* zincblende zinc sulfide (F-43m), point defect Mg(Zn), substituted fraction x = 1/16: HSE06 (remark: doubtful: it includes the strain energy of another functional's geometry) energy of substitution -1.1 eV
* ZrHf4C2N3 (C2/m): PBEsol cell volume per atom 12 A^3/atom
* Zr2Hf2MgSr3Sb8 (C2/m): r2SCAN cell volume per atom 29 A^3/atom
* Rh6MgSi4 (P-6m2), point defect As(Si) (9-fold site), substituted fraction x = 1/12: PET-OMAD-S (machine-learned potential) energy of substitution 1.2 eV
* AgBiF4 (I41md), Sn substituting for Bi, 1 in 4: PBEsol (remark: doubtful) energy of substitution 0.5 eV
* GdP5 (P21/m), (001) surface, 10.4 Å film: PBEsol largest on-site spin moment 6.986 μ_B
* Pd3Ta2 (I4/mmm): PBEsol+DMFT maximum dynamically screened moment of a d shell in the paramagnetic state 0.029 μ_B, instantaneous d-shell moment (maximum over sites) 0.825 μ_B
* Sn4Rh3 (100) surface (C2/m), 12.5-Å-thick slab: PBEsol vacuum work function 4.3 eV
* CaBa5 (P-62m): PBEsol DOS within ~0.2 eV of EF 1.466 states/eV per atom
* MgSrLiSiN3 (C2/m): PBEsol reciprocal of the direction-averaged inverse hole effective mass 1.733 m_0, Hill shear modulus 70.24 GPa, Hill Young's modulus EH 171.9 GPa, highest zone-center phonon frequency of the computed cell 894.9 1/cm, νH 0.224, speed of sound (longitudinal, polycrystalline) 7.357 km/s
* InNbO4 (I41/a): r2SCAN calculated density 6.519 g/cm3, ⟨dNN⟩ 1.937 Å, a-axis lattice constant 5.063 Å, unit cell dimension c 10.80 Å, mean interatomic distance between niobium and its 4 nearest neighbouring atoms 1.886 Å
* Si11C (P-4m2), point defect C(i)^{×}, 48-site supercell, μ_Si at the Si-rich limit: MACE-MPA-0 (machine-learned potential) energy of formation 1.3 eV
* Ti4CuGa5 (P4/m): HSE06 theoretical band gap 0.0 eV
* BeBaPH (P3m1): vdW-DF3-opt1 effective mass of electrons 1.20 m_0
* Mo2Ir3B5 (Imm2): r2SCAN DOS within ~0.4 eV of EF 0.336 states/eV per atom
* SrRh2Ga2 (P4/nmm), (100) surface, 8.7 Å film: PBEsol surface energy 1.3 J/m²
* TaW2Mo (Fm-3m), (110) surface, 4.5 Å film: PBEsol vacuum work function 4.6 eV
* AuPt4 (101) surface (I4/m), 10.0-Å-thick slab: PBEsol DOS within ~0.2 eV of EF 1.596 states/eV per atom
* Sn4Au2NiPd (P2/m), point defect Ge(Sn) (6-fold site), substituted fraction x = 1/16: AM05 DOS within ~0.4 eV of EF 0.420 states/eV per atom
* Ni2PdCoFe4 (I4mm): r2SCAN DOS within ~0.2 eV of EF 0.797 states/eV per atom, spin polarization P close to the Fermi level -66.87 %, Hill shear modulus 60.74 GPa, Hill Young's modulus EH 163.9 GPa, c11 218.6 GPa, c12 142.1 GPa
* Sn4Cu3PdSr2 (P-4m2), point defect Pd(Sn)^{×} (site 2 of 3), 30-atom supercell, elemental reference states: PBEsol energy of formation 0.2 eV
* Hf4SiP (101) surface (P4/mcc), 8.1-Å-thick slab: PBEsol DOS within ~0.2 eV of EF 0.700 states/eV per atom
* AlAu4Pd (010) surface (Amm2), 8.0-Å-thick slab: N12 vacuum work function 4.5 eV
* Al5Ni2Pt2Rh (110) surface (P4/mmm), 4.2-Å-thick slab: PBEsol DOS within ~0.2 eV of EF 0.612 states/eV per atom
* InPdCa2 (P4/mmm), point defect Va(Ca)^{×}, supercell size: 32 atoms: HSEsol DOS within ~0.4 eV of EF 0.388 states/eV per atom
* Ti3NiAl6 (Amm2): r2SCAN DOS within ~0.4 eV of EF 0.688 states/eV per atom
* Au4HfSc (110) surface (P4/mmm), 7.5-Å-thick slab: r2SCAN surface energy 1.3 J/m²
* GaRh2YSi (P4/nmm), point defect Hf(Y), substituted fraction x = 1/8: optB86b-vdW (remark: doubtful: it includes the strain energy of another functional's geometry) energy of substitution 0.9 eV
* Si6Ge5Sn (Pm): HSE06 theoretical largest eigenvalue gap in the neighborhood of the Fermi level 0.878 eV, theoretical E_gap (HOMO-LUMO) 0.878 eV
* Ga2PtHf2 (001) surface (C2/m), 8.6-Å-thick slab: HISS+SOC DOS within ~0.2 eV of EF 0.355 states/eV per atom
* Sn5SSe4 (100) surface (I4/mmm), 8.4-Å-thick slab: LDA theoretical lowest direct band-gap energy E_dir 0.875 eV
* La3Pd2Sn4 (C2/m), Sr substituting for La (8-fold site), 1 in 12: MACE-MPA-0 (machine-learned potential) energy of substitution 0.5 eV